Simulation summary

According to rev-vdW-DF2, the neutral C vacancy (next to 3 Hf and 3 Ta) in Hf₅Ta₂C₇ (P1̄) (28-atom host supercell) has a density of states within about 0.4 eV of the Fermi level of 0.219 states/eV per atom.
At the DFT-LDA level, the (101) surface plane of Tl₂SeI₄ (I4/mmm) (film 5.9 angstroms in thickness) shows an ionization potential of 5.5 eV.